- single argon atom on an unsupported h-BN monolayer missing one nitrogen atom, the relaxed defect's two sides differ, and one is called the upper, in its physisorption well on the upper side: r²SCAN+rVV10 height above the sheet's mid-plane 3.12 Å, radial distance from the surface normal through the defect centre 2.15 Å, net atomic charge of Ar from Bader analysis -0.01 e, distance d(Ar–B) from the guest Ar to the sheet's closest B 3.55 Å, distance d(Ar–N) from the guest Ar to the sheet's closest N 3.47 Å, largest atomic shift in the 2D host lattice 0.03 Å
- an isolated pair of neutral Ne and In atoms, lowest electronic state found, spin-unrestricted: scalar-relativistic r²SCAN ⟨S^2⟩ at 1.8 Å separation 0.76, ⟨S^2⟩ at 2 Å separation 0.76, ⟨S^2⟩ at 2.2 Å separation 0.76, ⟨S^2⟩ at 2.4 Å separation 0.76, ⟨S^2⟩ at 2.6 Å separation 0.76, ⟨S^2⟩ at 2.8 Å separation 0.76
- m-HfO<sub>2</sub> (111) slab in vacuum (P21/c, 5 cation layers), surface peroxide formed by adding 1 O to each face of the 49 Å² cell: r²SCAN+rVV10 (remark: not checked against measurements) mean bond length of peroxide O bound to 1 cation (at the surface) 2.13 Å, mean Bader charge of peroxide O bound to 1 cation (at the surface) -0.65 e, mean bond length of peroxide O bound to 2 cations (at the surface) 2.14 Å, mean Bader charge of peroxide O bound to 2 cations (at the surface) -0.74 e
- Si-doped monoclinic (P21/c) ZrO<sub>2</sub> with 12.5% of the cation sites substituted, the dopants filling adjacent cation planes in turn, normal to the polar phase's c axis, Zr<sub>28</sub>Si<sub>4</sub>O<sub>64</sub> supercell, zero stress: r²SCAN+rVV10 (remark: not checked against measurements; the monoclinic phase is strongly distorted) calculated VBM–CBM gap (counting any defect levels) 4.16 eV
- amorphous In-Ga-Zn-O (In:Ga:Zn = 4:2:3), In atom (bonded to 5 O and 1 H; to 6 O without the defect; 2.34 Å from the defect) at an O vacancy holding one H (charge +1; as H on metal; the missing O was bonded to 3 In and 1 Zn; nearest metals In at 2.1 Å, In at 2.3 Å, Zn at 2.3 Å, In at 2.4 Å and Zn at 3.2 Å): r²SCAN (remark: not checked against measurements; a learned potential made the glass; without the cell's charged background, about 0.2 eV higher per unit of positive charge; with the core hole its sign may differ) initial-state In 1s core-level shift (CLS) from the mean In binding energy in the defect-free film 0.44 eV, initial-state In 1s core-level binding energy shift relative to the same atom in the defect-free structure 0.41 eV
- dissociation of adsorbed CH<sub>3</sub>CNHCH<sub>3</sub> into adsorbed CH<sub>3</sub>CNHCH<sub>2</sub> and H on Ru(10-15): optB88-vdW//rev-vdW-DF2 (remark: the same calculation in rev-vdW-DF2 missed its lab check) energy barrier for the surface reaction from the adsorbed initial state 0.72 eV
- Si(001)-(2×1):H, reaction H(g) + H* → H2(g) (abstraction by a radical) at a surface Ge atom next to Si, cell cross-section 2.36 nm² parallel to the surface: r²SCAN+rVV10 (remark: not checked against measurements) reaction energy after desorption of the gaseous product, relative to the separated reactants -1.45 eV, reaction energy to the adsorbed product state, referenced to the separated reactants, before desorption -1.47 eV, E<sub>des</sub> of the gaseous product 0.02 eV
- amorphous HfO<sub>2</sub>/monolayer WS<sub>2</sub> stack, mean line of the regular S atoms inside the monolayer WS2 in a stack: r²SCAN ΔSCF on HSE06+D3(BJ) geometries (remark: one small model of the interface) core-level S 2p3/2 binding energy (from the valence band maximum of monolayer WS2, calibrated to one measured line) 161.44 eV
- OH-terminated amorphous Al<sub>2</sub>O<sub>3</sub> (7.2 OH nm⁻²), reaction C2H5O* + H2 → C2H6O + H* at a full inhibitor layer of iodoethane (bound by EtI + H* → C2H5* + HI; 4.5 per nm²), cell footprint 1.11 nm²: r²SCAN+rVV10 (remark: one patch of a glass that a learned potential made; the slab has a lower form) d<sub>TS</sub>(H–O) of the bond formed in the reaction 1.20 Å, d<sub>TS</sub>(H–Al) of the bond formed in the reaction 1.69 Å, H-H separation in the transition state, bond broken in the reaction 1.02 Å, shorter of the two scissile oxygen–aluminum bond distances at the transition state 1.88 Å, oxygen–aluminum distance in the transition state for the longer of the two such bonds broken in the reaction 2.56 Å, minimum possible magnitude of the transition state's imaginary frequency 560 cm-1
- anosovite-type Ta<sub>3</sub>N<sub>5</sub>, Zr<sub>Ta</sub>, substitutional on Wyckoff letter c (multiplicity 4), nitrogen coordination number 6, mean neighbour distance 2.08 Å: r²SCAN QTAIM charge of the Zr atom with the defect in the +3 charge state 2.37 e, QTAIM charge of the Zr atom with the defect in the -1 charge state 2.45 e
- aqueous oxidation of the Si-Si bond of SiH2-Si on an edge of a ten-atom cage cut from silicon and capped with H, as on a (100) face (a cluster model of silicon) by peracetic acid, one-step oxidation, [etchant] = 1 M, 3 extra explicit H2O: LC-ωPBE-D3(BJ)/SMD//B3LYP-D4 (remark: this method missed its lab check) free energy of the pre-reaction complex with respect to the isolated reactants at 25 °C 21.5 kJ/mol, Gibbs energy of the transition state relative to the separated reactants (2 Si-O bonds form, Si-Si breaks, O-O breaks and H transfer, 25 °C) 142.0 kJ/mol, ΔG of the product complex vs. separated reactants (25 °C) -437.9 kJ/mol
- reaction step from Al(CH3)3Cl* and RhCl2* to Al(CH3)2Cl* and Rh(CH3)Cl2* on the Rh(111) facet: optB88-vdW//rev-vdW-DF2 (remark: this method puts whole depositions too far uphill; a pose with a barely broken bond is lower) energy change of the surface reaction, each species adsorbed on its own -0.92 eV
- 2,2,6,6-tetramethyl-3,5-heptanedione (enol) adsorbed on bare Cu(111), undissociated, 0.67 molecules/nm²: r²SCAN+rVV10 (remark: this method missed its lab check) E<sub>ads</sub> (negative for stable adsorption) -1.02 eV
- interstitial O at the Σ5 (310)[001] symmetric tilt grain boundary in fluorite CoSi2, 1.12 solute atoms/nm²: r²SCAN + Landauer transport (remark: this method missed its lab check on pure metals' clean boundaries; a lower structure may exist; may not be converged) increase in resistance-area product over the clean boundary -0.050 fΩ m², area-specific resistance 2.31 fΩ m², average probability of electron reflection 64.7 %, areal Landauer conductance 0.2807 ×10¹⁵ S/m²
- dissociation of adsorbed Al(CH<sub>3</sub>)<sub>3</sub>Br into adsorbed Al(CH<sub>3</sub>)<sub>3</sub> and Br on W(110): harmonic transition-state theory on rev-vdW-DF2 (remark: this method missed its lab check on barriers; no saddle, as the path falls straight to the products; further bonds break past the saddle) log10 of the reverse reaction rate per site in s⁻¹ at unit coverages and 300 °C 12.4
- InGaZnO<sub>4</sub> (amorphous, low density, 5.53 g/cm³), O atom (neighbours Zn at 2.04 Å (which has 4 O), In at 2.17 Å (5 O), In at 2.22 Å (5 O), In at 2.30 Å (4 O); 2.48 Å from the defect) at an O vacancy (charge +1; the missing O was bonded to 3 In; nearest metals In at 2.1 Å, In at 2.3 Å, In at 2.4 Å, Ga at 3.6 Å and Zn at 3.7 Å): r²SCAN (remark: a learned potential made the glass; this form is never the stable one in HSE06) s-channel spin population in the atom's projector augmented-wave sphere 0.011 electrons, p-electron spin moment of the atom within its PAW sphere 0.061 electrons
- amorphous WO3 with 4.1 OH per nm² (a model of tungsten's native oxide), reaction O-H* + HfCpCl3 → O-Hf(C5H5)Cl2* + HCl (HfCpCl3 = trichloro(cyclopentadienyl)hafnium), 1.46 nm² cell, gas at 10 Pa: transition-state theory on HSE06-D3(BJ)//r²SCAN+rVV10 (remark: r2SCAN+rVV10 missed its lab check on sticking probabilities; a lower path may exist; one patch of a glass that a learned potential made) log10 of the net rate per site in s⁻¹ at 150 °C, for this reaction in the absence of competing ones 3.9, log10 of the net rate per site in s⁻¹ at 250 °C, for this reaction in the absence of competing ones 3.4, log10 of the net rate per site in s⁻¹ at 350 °C, for this reaction in the absence of competing ones 2.5, log10 of the net rate per site in s⁻¹ at 450 °C, for this reaction in the absence of competing ones 1.8
- SiCl<sub>3</sub>OCH<sub>3</sub> adsorbed on the Si-terminated TaSi<sub>2</sub>(10-12) surface: r²SCAN+rVV10//rev-vdW-DF2 (remark: the same calculation in rev-vdW-DF2 missed its lab check on binding energies) harmonic Gibbs free energy of adsorption at 10 Pa and 200 °C 0.77 eV, harmonic Gibbs free energy of adsorption at 10 Pa and 300 °C 1.03 eV, harmonic Gibbs free energy of adsorption at 10 Pa and 400 °C 1.28 eV
- interstitial hydrogen in amorphous indium gallium zinc oxide (In:Ga:Zn = 4:1:1), 174-atom supercell, sample 6: DD-PBE0 (remark: a learned potential made the glass; the activation energy is too high, to judge by measurements) long-range migration enthalpy E<sub>m</sub> from the ground-state site, q = +1 1.75 eV
- *SiI<sub>2</sub>N(CH<sub>3</sub>)<sub>2</sub> → *N(CH<sub>3</sub>)<sub>2</sub> + *SiI<sub>2</sub> on the Si-terminated (110) facet of Mo<sub>3</sub>Si: optB88-vdW//rev-vdW-DF2 (remark: not checked against measurements) energy change of the surface reaction, each species adsorbed on its own 0.23 eV
- amorphous oxide of In and Zn in the atomic ratio 1:1, O atom (bonded to 1 In and 3 Zn; 3.09 Å from the defect) at an O vacancy holding one H (charge +1; as H on metal; the missing O was bonded to 4 In; nearest metals In at 2.1 Å, In at 2.2 Å, In at 2.8 Å, Zn at 3.2 Å and In at 3.2 Å): r²SCAN (remark: such values missed their lab check; a learned potential made the glass; includes a lasting rearrangement of the glass) C_Q(¹⁷O) 3.84 MHz, quadrupolar asymmetry 0.80
- AlPdLi<sub>2</sub> in F-43m, cubic: r²SCAN with spin–orbit coupling + Boltzmann transport (remark: the same calculation in r2SCAN missed its lab check) carrier mean free path of the electrons at 295 K, as the ρλ product over the electron-phonon resistivity 11.0 nm, current-weighted electron mean free path at 295 K 11.6 nm
- amorphous In-Ga-Zn-O (In:Ga:Zn = 1:3:6), Zn atom (neighbours O at 1.90, 1.94, 2.02 and 2.04 Å; nearest metal Ga at 2.88 Å; 4.12 Å from the defect) at interstitial H (charge 0; as H on metal; nearest metals Zn at 1.7 Å, In at 2.3 Å, Zn at 2.5 Å, Ga at 2.6 Å and Ga at 3.2 Å): HSE06 on r²SCAN geometries (remark: a learned potential made the glass; the structure isn't a minimum in HSE06; this form is never the stable one in HSE06) s-channel spin population in the atom's projector augmented-wave sphere 0.001 electrons, p-electron spin moment of the atom within its PAW sphere 0.006 electrons, d-projected spin population within the atomic PAW sphere 0.010 electrons
- interstitial H in amorphous In-Ga-Zn oxide (In:Ga:Zn = 5:1:6), 162-atom sample no. 6, Fermi level at the conduction band minimum, against ½H2: DD-PBE0 (remark: a learned potential made the glass; not checked against measurements; includes a lasting rearrangement of the glass) defect formation energy at the lowest-energy site (q = -1, OH beside two trapped electrons) 0.13 eV
- SiClN(CH<sub>3</sub>)<sub>2</sub>* decomposition to N(CH<sub>3</sub>)<sub>2</sub>* + SiCl* on an Ni-terminated δ-Ni<sub>2</sub>Si(100) slab with axes labelled so that b < a < c: harmonic transition-state theory on RPBE//rev-vdW-DF2 200 °C forward rate constant, log10(k/s⁻¹) 1.9, 300 °C forward rate constant, log10(k/s⁻¹) 3.9, 400 °C forward rate constant, log10(k/s⁻¹) 5.3, log10 of the reverse reaction rate per site in s⁻¹ at unit coverages and 300 °C 5.4
- monoclinic P21/c Hf<sub>0.5</sub>Zr<sub>0.5</sub>O<sub>2</sub>, Hf<sub>16</sub>Zr<sub>16</sub>O<sub>64</sub> SQS supercell, one configuration, matched to the polar phase's (001) plane at -1% biaxial strain, own lowest-energy orientation: r²SCAN+rVV10 crystal density 8.146 g/cm^3, effective IR-active phonon frequency 359 cm-1
- TiN(100) (clean surface), MoCl5 adsorbed on a full inhibitor layer of trichloro(propyl)silane (bound by Si(nPr)Cl3 → SiC3H7Cl2* + Cl*; 1.7 per nm²), less one molecule per cell,, lateral cell area 1.78 nm², under 10 Pa of gas: transition-state theory on optB88-vdW//r²SCAN+rVV10 (remark: not checked against measurements; its electronic state is in doubt; with estimated vibrations) lg θ<sub>eq</sub> for molecular adsorption at 400 °C, with no reactions considered 0.0
- Si(100)-(2×1)-H with singly H-terminated dimer atoms, reaction Si-H* + MoO2Cl2 → Si-MoO2Cl* + HCl (ligand exchange on a hydrogen-ended surface), cell cross-section 1.18 nm² parallel to the surface: HSE06-D3(BJ)//r²SCAN+rVV10 with a CCSD(T) cluster correction (remark: not checked against measurements) barrier height referenced to the adsorbed state 1.41 eV, activation energy of the reverse reaction starting from the adsorbed products 0.67 eV, overall kinetic barrier for reaction and desorption (largest cumulative climb between any state and a later one) 1.41 eV
- the reaction MoOI* → MoI* + O* on Si-terminated tetragonal MoSi2(112): optB88-vdW//rev-vdW-DF2 (remark: this method puts whole depositions too far uphill) energy change of the surface reaction, each species adsorbed on its own -0.05 eV
- gas-phase reaction SnMe3(nPr) → SnHMe3 + propene: r²SCAN-D4//PBE0-D3(BJ) (remark: not checked against measurements) reaction enthalpy change, ΔH<sub>rxn</sub> (298 K) 96.8 kJ/mol
- RhSi in Pnma, Rh on Si's site paired with one Si vacancy: RPBE + transition-state theory with r²SCAN vibrations (remark: the same calculation in r2SCAN missed its lab check on diffusion in compounds; a lower path may exist) log10(D<sub>defect</sub>,b / cm² s⁻¹) at 300 °C -10.1
- dissociation of adsorbed CHOH into adsorbed COH and H on Mo(111): rev-vdW-DF2 (remark: this method missed its lab check) energy barrier for the surface reaction from the adsorbed initial state 0.35 eV